Formula, Symmetry, Case, Method, Remark, Result
trisilylamine adsorbed on amorphous Si3N4 with 4.3 NH2 and 4.3 NH per nm², -, "molecular adsorption, coverage 0.86 nm⁻²", r2SCAN+rVV10, "one small patch, and a learned potential made the glass; the surface is metastable, as it has a lower form", nearest nonbonded approach of adsorbate Si to surface N 2.56 Å; largest change in d(Si–N) from the free to the adsorbed molecule 0.053 Å
alpha-aluminium oxide, R-3c, "germanium on the aluminum site next to interstitial hydrogen, lowest-energy configuration for each charge state", DD-r2SCAN, not checked against measurements, "relaxation volume at charge -1, Fermi level at the top of the valence band 12.1 Å^3; relaxation volume ΔV_rel of the -1 charge state, Fermi energy at the conduction band edge 4.0 Å^3"
gas-phase dissociative ionization e⁻ + GeMe3(OSiMe3) → GeMe2(OSiMe3)⁺ + CH3 + 2 e⁻, -, -, B2GP-PLYP-D3(BJ)//ωB97X-D3(BJ), not checked against measurements, thermodynamic threshold energy at 0 K 9.54 eV
7 B/nm² at the interface of two hcp Ru(0001) crystals, -, "stacking from bottom to top, close-packed rows parallel", r2SCAN + Landauer transport, this method missed its lab check on sharp joins of pure metals; an idealized interface, specific resistance 0.511 fΩ m²; mean electron reflectivity 46.4 %; Landauer conductance per unit area 0.9093 ×10¹⁵ S/m²